Simulation summary

| crystal | symmetry | system | functional | remark | result | measured |
|---|---|---|---|---|---|---|
| BaMg3Ge2 | C2/m | (100) surface, ending in Mg over Ge and Ba and, on the other side, ending in Mg over Ge and BaMg | r²SCAN | - | average surface energy 0.65 J m-2; average tensile surface stress (τ11 + τ22)/2 -0.1 N/m | - |
| orthorhombic perovskite ScYO3 | - | O diffusion via vacancies, ion charge: -2, path: the easiest | r2SCAN on a learned potential's paths | - | barrier height for migration 0.57 eV | - |
| Ti2Bi2O7 | C2/m | N incorporated on the O sublattice (NO), site 4i at 0.39 0 0.77 | r2SCAN with HSE06 band edges | further charges may be stable | (0/3+) level relative to the valence band maximum 0.66 eV; (0/3+) level's depth below the conduction band minimum 3.19 eV; acceptor ionization energy (-/0) 0.90 eV; (-/0) level's depth below the conduction band minimum 2.96 eV | - |
| (10-10)-oriented Cd2Gd surface | P6/mmm | Cd termination above Gd | r²SCAN | - | vacuum work function 4.22 eV | - |
| (0 0 1)-oriented In3Ni2La3 surface | C2/m | a half-occupied layer of In termination above La | r²SCAN | - | surface energy per unit area 0.89 J m-2 | - |
| (11-20)-oriented In4ZnP4S surface | R3m | In4ZnP4S termination above In4ZnP4S | r2SCAN+rVV10 | - | direction-averaged surface stress (tensile positive) 0.4 N/m | - |
| Mg4CdS5 | P3m1 | - | r²SCAN | - | Mg–S nearest-neighbor distance 2.45 Å; Cd–S nearest-neighbor distance 2.52 Å | - |
| 24R-SiC | R3m | B incorporated on the C sublattice (BC), site 3a at 0 0 0.24, in the growth that favours it most | r2SCAN with HSE06 band edges | - | defect formation energy with EF halfway between the VBM and CBM 1.60 eV | - |
| Ti7Zr5O24 | Pc | Ti vacancy (VTi), site 2a at 0.35 0.08 0.75, in the growth that favours it most | r2SCAN with HSE06 band edges | - | E_f(q = +4, EF = E_VBM) 1.42 eV; E_f(q = +3, EF = E_VBM) 2.00 eV; E_f(q = +1, EF = E_VBM) 4.38 eV; E_f(q = 0, EF = E_VBM) 5.91 eV; E_f(q = -1, EF = E_VBM) 7.99 eV; E_f(q = -2, EF = E_VBM) 10.01 eV | - |
| FeAsS | P2_1/c | Br incorporated on the S sublattice (BrS) | r2SCAN with HSE06 band edges | - | no. of unpaired e⁻ (charge +1) 0.00; no. of unpaired e⁻ (charge 0) 1; no. of unpaired e⁻ (charge -1) 0.00 | - |
| wurtzite GaAs | P6_3mc | - | r²SCAN | - | E_form -0.44 eV per atom | GaAs (F-43m): formation enthalpy = -0.369 eV/atom (298 K) |
| Nb2F5 | Im-3m | - | r²SCAN | - | distance to the convex hull 0.0 meV per atom; E_coh 5.49 eV per atom; ρ_calc 5.07 g/cm³ | density = 4.91 g/cm³ (cubic) |